Simulation summary

Calculations on ordered Sn0.25Si0.75 in Pmma, no. 51 (-1% uniaxial strain along [001]) with PBEsol yield a volume of 23.0 Å^3/atom.

Calculations on HgGa4Sb4Te in R3m, no. 160 (-1% uniaxial strain along [11-20]) with PBEsol yield a lowest Γ-point phonon frequency excluding acoustic modes (imaginary reported as negative) of 20.56 1/cm.

Calculations on KAuC2 in P4_2/mmc, no. 131 (+2.4% biaxial strain in the (001) plane) with WC yield a volume of 25.4 Å^3/atom.

Calculations on CuGeAsTe in R3m with r2SCAN+rVV10 yield a volume of 24.2 Å^3/atom.

Calculations on TaRuNi4 in F-43m with HSE06 yield a total magnetic moment per atom of 0.51 Bohr magnetons per atom.

Calculations on YSeCl in Pmmn, no. 59 with optPBE-vdW yield a volume of 29.4 Å^3/atom.

With GFN1-xTB (tight binding), we obtain for AlB3N4 in Pm, no. 6 a volume of 8.0 Å^3/atom.

Calculations on ScB3N4 in P-4m2, no. 115 with BLYP (remark: doubtful: the gap is so narrow that the bands may be crossed or inverted) yield a computed minimum direct band gap of 1.256 eV.

With MACE-MPA-0 (machine-learned potential), we obtain for LaLuO3 in Pnma, no. 62 a volume of 14.6 Å^3/atom.

With PBEsol, we obtain for MgPdZn2 in I4/mmm, no. 139 (remark: without LO-TO splitting) a highest Γ-point phonon frequency of 283 1/cm.

With PET-OMat-S (machine-learned potential), we obtain for AgTlGeSe4 in I-4, no. 82 (remark: without LO-TO splitting) a highest Γ-point phonon frequency of 254 1/cm.

With HISS, we obtain for SrGeBr6 in Fm-3m, no. 225 a computed minimum direct band gap of 1.879 eV, a VRH shear modulus G of 6.11 GPa, a modulus of elasticity (Hill average) of 16.65 GPa, an elastic constant C11 of 49.66 GPa, an elastic constant C12 of 5.31 GPa and an elastic constant C44 of 1.53 GPa.

With MACE-MPA-0 (machine-learned potential), we obtain for AlB2-type CrB2 (remark: without LO-TO splitting) a highest Γ-point phonon frequency of 917 1/cm.

Calculations on ordered In0.75Ga0.25 in Pm-3m, no. 221 with r2SCAN yield a volume of 24.1 Å^3/atom.

Calculations on Ru2HfGe2 in I4/mmm with HSE06 yield a near-Fermi-level density of states (DOS, window half-width ≈ 0.2 eV) of 0.248 states/eV per atom.

With PBEsol, we obtain for NbIrP in P-62m, no. 189 (remark: doubtful) a basal-plane resistivity due to electron-phonon scattering at 300 K of 190.1 μΩ·cm, a phonon resistivity ρph parallel to c at T = 300 K of 204.7 μΩ·cm, an electron-phonon coupling strength λ of 0.826 and an electronic mean free path ℓ at 300 K of 1.811 nm.

Calculations on Fr2Cs2CuBr3 in Cmmm, no. 65 with r2SCAN yield a volume of 50.6 Å^3/atom.

Calculations on orthorhombic PtSi in Pnma, no. 62 (+3% biaxial strain in the (100) plane) with HISS (remark: without LO-TO splitting) yield a highest Γ-point phonon frequency of 406 1/cm.

Calculations on MgS in R3m, no. 160 with PBEsol yield a static relative permittivity of 6.7. In the lab, MgS (rock salt, Fm-3m) shows a static permittivity of 11.

With evGW0@r2SCAN, we obtain for NaMoGa2F6 in Fm-3m a computed band-gap energy of 3.32 eV.

Calculations on WGe in P213 with r2SCAN yield a lowest Γ-point phonon frequency excluding acoustic modes (imaginary reported as negative) of 82.41 1/cm.

Calculations on Gd6TeO12 in R-3, no. 148 with mBEEF yield a total magnetic moment per atom of 2.21 Bohr magnetons per atom.

Calculations on AgGaTe2 in I-42d (+2.4% shear strain between [100] and [001]) with PBEsol yield a strain energy per atom of 1.319 meV per atom and a shear component of the stress tensor of 0.590 GPa.

Calculations on KNbO3 in R-3, no. 148 with LDA yield a one-third of the trace of the high-frequency dielectric tensor of 3.847, a polarization-averaged long-wavelength refractive index of 1.962 and a ne − no of -0.351. In the lab, KNbO3 (Amm2) shows an electronic permittivity of 4.5 (single crystal, at 1060 nm, square of refractive index at 1.06 um) and a refractive index of 2.21 (single crystal). In the lab, KNbO3 (orthorhombic, Amm2) shows a size of the birefringence of 0.1789 (single crystal, at 532 nm).